DFT results

monoclinic AgMgInTe3 (Cm), temperature: 300, mass of: Ag, mass: 63.5 / Boltzmann equation in r²SCAN+rVV10, with Ag's mass set to 63.5 / wave-like tunneling fraction of the lattice thermal conductivity at 300 K from the Boltzmann transport equation in r2SCAN with the mass of one element altered 2.73 % / four-phonon contribution to the total scattering rate of heat-carrying phonons at 300 K with one element's mass modified (BTE, r2SCAN) 32.4 % / phonon MFP at 50% κL accumulation at 300 K from the r2SCAN BTE with the atomic mass of one element modified 46.4 nm / a-axis lattice thermal conductivity κ_lat at 300 K with mass substitution on one element (r2SCAN, phonon BTE) 1.97 W/m·K / phonon thermal conductivity along the b axis at T = 300 K from r²SCAN Boltzmann transport calculations with the mass of one atomic species modified 2.44 W/m·K / c-axis lattice thermal conductivity at 300 K from the Boltzmann transport equation in r2SCAN with the atomic mass of one element altered 1.99 W/m·K
CuAlTe2 (I-42d) / r²SCANh (remark: without LO-TO splitting) / ω_max(Γ) 325 cm-1
trigonal ZnTiN2 (11-20) surface (P3m1) / r2SCAN / surface formation energy 1.5 J/m2
tetragonal Cu2ZnGeTe4 (I-4) / r²SCAN+rVV10 / volume 27 Å³ per atom
orthorhombic AgSn2Se3 (Immm) / r²SCAN+rVV10 / crystal density 6.71 g/cm3 / decomposition energy (negative if stable) 23 meV/atom / atomization energy per atom 3.41 eV per atom / total density of states (TDOS) at EF 0.34 per eV per atom
tetragonal AgCd2AlSe4 (I-42m), temperature: 300, mass of: Cd, mass: 200.6 / Boltzmann equation in r²SCAN+rVV10, with Cd's mass set to 200.6 / wave-like tunneling fraction of the lattice thermal conductivity at 300 K from the Boltzmann transport equation in r2SCAN with the mass of one element altered 6.00 % / four-phonon contribution to the total scattering rate of heat-carrying phonons at 300 K with one element's mass modified (BTE, r2SCAN) 31.0 % / phonon MFP at 50% κL accumulation at 300 K from the r2SCAN BTE with the atomic mass of one element modified 95.4 nm / a-axis lattice thermal conductivity κ_lat at 300 K with mass substitution on one element (r2SCAN, phonon BTE) 1.53 W/m·K / phonon thermal conductivity along the b axis at T = 300 K from r²SCAN Boltzmann transport calculations with the mass of one atomic species modified 1.53 W/m·K / c-axis lattice thermal conductivity at 300 K from the Boltzmann transport equation in r2SCAN with the atomic mass of one element altered 1.59 W/m·K
rhombohedral AgNO3 (R3c) / HSE06 / calculated min. direct gap 3.60 eV
tetragonal ordered MgTe0.8S0.2 (I-4m2) / r2SCAN / ε∞ (r2SCAN) 4.83
tetragonal RbMg4As2P (P4/mmm) / PBEsol, with HSE06's band energies / acoustic-mode share of the resistance to electron transport, to the nearest 5 percent 5 % / τm (electrons) 19 fs / μn from full matrix elements, maximum over axes 100 cm²/Vs / abs(S) at ne = 10¹⁸ cm⁻³ (same model) 390 uV/K / HSE06 electron DOS effective mass 0.44 mₑ / percentage of hole resistivity due to acoustic phonon scattering (rounded to the nearest 5%) 15 %
monoclinic BaC2 (C2/c) / r2SCAN / calculated VBM–CBM gap 2.2 eV
tetragonal ordered Mg0.5Cd0.5Se (P-4m2) / DD-r²SCANH with spin-orbit coupling / smallest vertical gap relative to the band gap Eg, both from DD-r2SCANH 0.00 eV
rhombohedral ZnAlSbTe (R3m) / r²SCAN+rVV10 / largest eigenvalue of κ_lat (r2SCAN, phonon BTE, T = 300 K) 16.85 W/m·K
Mo6Fe11C5 (C2/m) / r²SCAN+DMFT at 600 K with a fixed double counting / resistivity change with the assumed scattering rate scaled by 0.1 10 % / S²σ (paramagnetic, DMFT, T = 600 K) 0.0 μW/(cm K²) / κe(600 K) from paramagnetic DMFT 15.2 W/m·K
MgTi3Ni4 (R-3m) / r2SCAN / crystal density 6.20 g/cm3 / decomposition energy (negative if stable) 45 meV/atom / atomization energy per atom 4.62 eV per atom / total density of states (TDOS) at EF 0.75 per eV per atom
tetragonal Hg3BeSe4 (001) surface (I-42m) / r²SCAN+rVV10 / surface formation energy 0.3 J/m2
tetragonal LiSc3O4 (105) surface (I4/mmm) / r2SCAN / E_vac − EF 2.6 eV